Calculated properties

compound & case & method & E(cation, optimized) − E(cation, neutral geometry) [eV] & negative-ion energy change on relaxing from the neutral's geometry [eV] \\
\hline
gaseous Se(iPr)Cl & name: chloro(isopropyl)selenium & ωB97M-V//ωB97X-D3(BJ) & -0.10 & -1.41 \\